Simulation summary

At the SevenNet-0 (machine-learned potential) level, In<sub>4</sub>NAs<sub>3</sub> (space group Pmm2, #25) (-0.75% isotropic strain within the (001) plane) shows an elastic strain energy of 0.520 meV atom⁻¹ and a mean in-plane normal stress in the tension-positive convention of -0.431 GPa.
According to EAM (force field), B2 iron monoaluminide (under +1.5% shear between [001] and [110]) has an elastic strain energy of 0.598 meV atom⁻¹ and a shear stress σ<sub>s</sub> of 0.950 GPa.
At the DFT (r2SCAN) level, SnSiGeO<sub>6</sub> (space group P1, #1) (+1.6% isotropic strain within the (010) plane) shows an elastic strain energy of 0.890 meV atom⁻¹ and a mean in-plane normal stress in the tension-positive convention of 0.896 GPa.
At the EAM (force field) level, W<sub>5</sub>AlTa<sub>4</sub> (space group P4/mmm, #123) (+2.4% biaxial strain parallel to (100), zero out-of-plane strain) shows an elastic strain energy of 20.14 meV atom⁻¹ and a mean in-plane normal stress in the tension-positive convention of 5.705 GPa.
According to SevenNet-0 (machine-learned potential), SrNb2O6 (space group P-31m) (-2.4% biaxial strain in the (0001) plane, other dimensions held) has an elastic strain energy of 15.81 meV atom⁻¹ and a mean in-plane normal stress in the tension-positive convention of -7.375 GPa.
According to GFN1-xTB (tight binding), Al<sub>2</sub>Ga<sub>3</sub>P<sub>4</sub>Sb (space group R3m, #160) (-2.25% isotropic strain within the (11-20) plane) has an elastic strain energy of 9.437 meV atom⁻¹ and a mean in-plane normal stress in the tension-positive convention of -3.016 GPa.
At the PET-OMat-S (machine-learned potential) level, gadolinium(III) hydride (GdH<sub>3</sub>) (space group P6<sub>3</sub>/mmc, #194) (-2% isotropic strain within the (0001) plane) shows an elastic strain energy of 6.313 meV atom⁻¹ and a mean in-plane normal stress in the tension-positive convention of -5.246 GPa.
According to PET-OMAD-S (machine-learned potential), IrWO<sub>4</sub> (space group Cmmm, #65) (+1% isotropic strain within the (100) plane) has an elastic strain energy of 3.812 meV atom⁻¹ and a mean in-plane normal stress in the tension-positive convention of 5.376 GPa.
At the DFT (PBEsol) level, Pd<sub>5</sub>Co<sub>3</sub> (space group P4/mmm, #123) (-1.5% isotropic strain within the (001) plane) shows an elastic strain energy of 5.002 meV atom⁻¹ and a mean in-plane normal stress in the tension-positive convention of -4.260 GPa.
According to MACE-MPA-0+D3(BJ) (machine-learned potential), ruthenium tetraoxide (RuO<sub>4</sub>) (space group C2/c, #15) (+1.5% [100] uniaxial strain) has an elastic strain energy of 0.375 meV atom⁻¹ and a σ (uniaxial, tension positive) of 0.494 GPa.
At the rev-vdW-DF2 level, HRhS<sub>2</sub> (space group Pmn2<sub>1</sub>, #31) (-0.8% isotropic strain within the (010) plane) shows an elastic strain energy of 1.127 meV atom⁻¹ and a mean in-plane normal stress in the tension-positive convention of -1.410 GPa.
At the DFT (r2SCAN) level, Ag<sub>2</sub>RuO<sub>2</sub>F<sub>4</sub> (space group C2/m, #12) (-3% biaxial strain parallel to (010), zero out-of-plane strain) shows an elastic strain energy of 5.190 meV atom⁻¹ and a mean in-plane normal stress in the tension-positive convention of -1.467 GPa.
At the PET-OMat-S+D3(BJ) (machine-learned potential) level, germanium(IV) selenide (GeSe<sub>2</sub>) (space group Fdd2, #43) (+2.4% isotropic strain within the (100) plane) shows an elastic strain energy of 3.374 meV atom⁻¹ and a mean in-plane normal stress in the tension-positive convention of 0.723 GPa.
According to DFT (r2SCAN), Ru2TaVO8 (space group Imm2) (+2.4% biaxial strain in the (010) plane, other dimensions held) (remark: doubtful) has an elastic strain energy of 22.91 meV atom⁻¹.
According to DFT (r2SCAN), Al<sub>2</sub>GaInP<sub>2</sub>SbAs (space group Cm, #8) (-3% isotropic strain within the (010) plane) has an elastic strain energy of 20.56 meV atom⁻¹ and a mean in-plane normal stress in the tension-positive convention of -4.492 GPa.
According to MACE-MPA-0 (machine-learned potential), Sc<sub>8</sub>Te<sub>3</sub>Se<sub>9</sub> (space group C2, #5) (+3% isotropic strain within the (010) plane) has an elastic strain energy of 11.39 meV atom⁻¹ and a mean in-plane normal stress in the tension-positive convention of 2.229 GPa.
According to DFT (r2SCAN), In<sub>3</sub>CuAg<sub>12</sub> (space group P4/mmm, #123) (+2.4% [110] uniaxial strain) (remark: doubtful) has an elastic strain energy of 2.978 meV atom⁻¹.
At the rSCAN level, GaMnGe (space group P4/nmm, #129) (+3.6% biaxial strain parallel to (001), zero out-of-plane strain) (remark: doubtful) shows an elastic strain energy of 2.467 meV atom⁻¹ and a mean in-plane normal stress in the tension-positive convention of 1.911 GPa.
According to PET-OMat-S (machine-learned potential), Zr<sub>2</sub>N<sub>2</sub>O (space group I4/mmm, #139) (+2% isotropic strain within the (100) plane) has an elastic strain energy of 7.138 meV atom⁻¹ and a mean in-plane normal stress in the tension-positive convention of 3.252 GPa.
At the rigid-ion Morse (force field) level, Ruddlesden-Popper Ba2SnO4 (space group I4/mmm) (+4.5% shear strain between [110] and [001]) shows an elastic strain energy of 3.190 meV atom⁻¹ and a shear stress σ<sub>s</sub> of 1.403 GPa.
According to PET-OMat-S (machine-learned potential), IrCo<sub>5</sub>Ti<sub>6</sub> (space group Immm, #71) (uniaxial strain ∥ [010]: +2%, transverse dimensions constant) has an elastic strain energy of 3.892 meV atom⁻¹ and a σ (uniaxial, tension positive) of 4.506 GPa.
At the DFT (PBEsol) level, Cd2SeTe (space group P3m1) (+2% biaxial strain in the (11-20) plane) shows an elastic strain energy of 4.908 meV atom⁻¹ and a mean in-plane normal stress in the tension-positive convention of 1.321 GPa.
According to DFT (r2SCAN), CdK<sub>2</sub>SiTe<sub>4</sub> (space group I-42m, #121) (+3% biaxial strain parallel to (110), zero out-of-plane strain) has an elastic strain energy of 9.226 meV atom⁻¹ and a mean in-plane normal stress in the tension-positive convention of 1.366 GPa.
According to PET-OMat-S (machine-learned potential), CaSb (space group P6<sub>3</sub>/mmc, #194) (+4.5% biaxial strain parallel to (0001), zero out-of-plane strain) has an elastic strain energy of 33.37 meV atom⁻¹ and a mean in-plane normal stress in the tension-positive convention of 3.030 GPa.